We ran DFT (PBEsol) on Ti2MnCoSb2 in R3m and found that its average DOS within approximately ±0.2 eV of the Fermi level is 0.857 states/eV per atom, its spin polarisation near the Fermi level is -73.59 % and its maximum local spin moment is 1.731 μ_B.
When tetragonal TaHf₇ in I4/mmm (cell parameters taken from TaNb₇) is calculated with OFR2, the average DOS within approximately ±0.2 eV of the Fermi level is 1.300 states/eV per atom.
We ran DFT-LDA on MoAu3 in Pmmn and found that its average DOS within approximately ±0.2 eV of the Fermi level is 1.145 states/eV per atom, its spin polarisation near the Fermi level is 32.64 % and its maximum local spin moment is 0.489 μ_B.
When tetragonal Sc₃ZrAu₂ in P4/mmm is calculated with SOGGA11, the average DOS within approximately ±0.2 eV of the Fermi level is 0.857 states/eV per atom.
When orthorhombic Ta₄Au in Fmmm ((001) plane strained biaxially by -0.8%) is calculated with DFT (PBEsol), the average DOS within approximately ±0.2 eV of the Fermi level is 0.983 states/eV per atom, the energy relative to the unstrained structure is 1.351 meV/atom and the average in-plane stress (tensile positive) is -1.796 GPa.
We ran vdW-DF-cx on InGaAlAs3 in I4mm and found that its average DOS within approximately ±0.2 eV of the Fermi level is 0.335 states/eV per atom.
When hexagonal ordered Ti₂Sn₀.₅Si₀.₅C in P-6m2 (uniaxially strained by +1% along [11-20], zero transverse strain) is calculated with HSE06 hybrid DFT, the average DOS within approximately ±0.2 eV of the Fermi level is 0.309 states/eV per atom, the energy relative to the unstrained structure is 1.388 meV/atom and the σ_uniaxial (tensile > 0) is 3.239 GPa.
We ran WC on rhombohedral Mg₂RhAl₃ in R-3m (under 10 GPa pressure) and found that its average DOS within approximately ±0.2 eV of the Fermi level is 0.310 states/eV per atom.
When rhombohedral Cu₂Al₅ in R-3m is calculated with SCAN+rVV10, the average DOS within approximately ±0.2 eV of the Fermi level is 0.324 states/eV per atom.
We ran DFT-LDA on orthorhombic WMoRuNi in Pmm2 (uniaxially strained by +1.6% along [010], zero transverse strain) and found that its average DOS within approximately ±0.2 eV of the Fermi level is 0.993 states/eV per atom and its average Fermi velocity is 3.417 10⁵ m/s.
We ran AM05 on FeAlGe in P4/nmm and found that its average DOS within approximately ±0.2 eV of the Fermi level is 0.610 states/eV per atom.
When monoclinic NbW₄PtAl₂ in Pm is calculated with r2SCAN meta-GGA, the average DOS within approximately ±0.2 eV of the Fermi level is 0.522 states/eV per atom.
We ran DFT (PBEsol) on Fe2Pt5Ni3 in C2/m (-1% uniaxial strain along [010]) and found that its average DOS within approximately ±0.2 eV of the Fermi level is 1.023 states/eV per atom, its spin polarisation near the Fermi level is -34.59 %, its maximum local spin moment is 2.937 μ_B, its energy relative to the unstrained structure is 0.557 meV/atom and its σ_uniaxial (tensile > 0) is -1.335 GPa.
We ran rMGGAC on TaCu5Al4 in P4/mmm (on the lattice of TaCo5Al4) and found that its average DOS within approximately ±0.2 eV of the Fermi level is 0.207 states/eV per atom.
When orthorhombic V₆MoMn in Cmmm is calculated with r2SCAN meta-GGA, the average DOS within approximately ±0.2 eV of the Fermi level is 1.077 states/eV per atom.
We ran r2SCAN+D4 on orthorhombic In₂B₂NAs₃ in Amm2 (under 6 GPa pressure) (remark: doubtful) and found that its average DOS within approximately ±0.2 eV of the Fermi level is 0.406 states/eV per atom.